Calculated properties

At the LAK on r2SCAN geometries level, GaN (P63mc) with Ti on 6.25% of the Ga sites (2.7×10²¹ cm⁻³) (periodic array of neutral dopants, at the undoped r2SCAN lattice, site symmetry m, no spin-orbit coupling) (remark: not checked against measurements; another form is close in energy, and other methods may prefer it; dopant states pin the Fermi level, so the carrier count is an estimate) shows an electron–dopant coupling strength (RMS matrix element × cell volume, Δk = 0.61 Å⁻¹, 1.21 eV from the CB edge) of 32 eV Å³.